| Formula | Symmetry | System | Theory | Remark | E_surf [J/m^2] |
|---|---|---|---|---|---|
| BaSbO₃ (331) surface | Fm3̄m, no. 225 | - | r²SCAN | - | 0.5 |
| BaZr2F10 | C2/c | (001) surface | r²SCAN | perhaps lowered by a distortion | 0.3 |
| Fe₁₃Ge₂ (023) surface | P1̄, no. 2 | - | r²SCAN | - | 2.2 |
| CePd₂GaSi (101) surface | P4/nmm, no. 129 | - | r²SCAN | - | 1.4 |
| TiV₅ (120) surface | P1̄, no. 2 | - | PBEsol | - | 2.5 |
| half-Heusler ZrCoBi (100) surface | - | nonmagnetic calculation | r²SCAN+rVV10 | - | 2.0 |
| CaAg₉Al₂ (321) surface | I4₁/amd, no. 141 | - | r²SCAN | - | 1.0 |
| VPt3 | Pm-3m | (111) surface | r²SCAN | - | 1.9 |
| CaB₂C₂ (001) surface | I4/mcm, no. 140 | - | r²SCAN+rVV10 | may be polar | 2.0 |
| MgSO4 | Cmcm | (011) surface | r²SCAN | - | 0.6 |
| Nb₂Co₃Ga (112̄0) surface | P6₃/mmc, no. 194 | - | r²SCAN | - | 2.5 |
| GdZnGe | P63/mmc | (10-14) surface | r²SCAN | - | 1.2 |
| half-Heusler NbRuSb (331) surface | - | - | r²SCAN | may be polar | 2.1 |
| Hg₃BeTe₄ (100) surface | P4̄3m, no. 215 | - | r²SCAN+rVV10 | - | 0.3 |
| CaH4As2O8 | P-1 | (010) surface | r²SCAN | may be polar | 0.4 |
| SrRuO₄ (114) surface | I4₁/a, no. 88 | - | r²SCAN | perhaps lowered by a distortion | 0.5 |
| As₁₆S₁₇ (010) surface | P1, no. 1 | - | r²SCAN+rVV10 | - | 0.1 |
| kagome iron monostannide (303̄1) surface | - | - | r²SCAN | - | 1.1 |
| half-Heusler YNiBi (100) surface | - | nonmagnetic calculation | r²SCAN+rVV10 | may be polar | 1.4 |
| K₂Pb₂O₃ (411) surface | I2₁3, no. 199 | - | r²SCAN+rVV10 | perhaps lowered by a distortion | 0.6 |
| Cs₂TiS₃ (111) surface | Cmcm, no. 63 | - | r²SCAN | - | 0.2 |
| double perovskite La₂MgGeO₆ (011̄5) surface | - | - | r²SCAN | - | 1.4 |
| MnFe6Al3 | P21/m | (100) surface | r²SCAN | - | 2.1 |
| Mg₂AgCd₈ (113) surface | P4/mmm, no. 123 | - | r²SCAN | - | 0.6 |
| LiAu4F5 | I4 | (130) surface | r²SCAN+rVV10 | perhaps lowered by a distortion | 0.3 |
| Fe5Co4Ge | C2/m | (201) surface | r²SCAN | - | 2.4 |
| BeGeP2 | I-42d | (213) surface | r²SCAN | may be polar | 1.3 |
| ZnBe₂Te₃ (331̄) surface | Cc, no. 9 | - | r²SCAN+rVV10 | - | 0.5 |
| Al₅O₆(BO₃) | Cmc2₁, no. 36 | (011) surface plane | r²SCAN+rVV10 | may be polar | 1.8 |
| YMn₂Ge₂ (001) surface | I4/mmm, no. 139 | - | r²SCAN | - | 1.2 |
| MnBe3 | P4/mmm | (110) surface | r²SCAN | - | 2.7 |
| Li₂AgSb (111) surface | F4̄3m, no. 216 | - | r²SCAN | may be polar | 0.6 |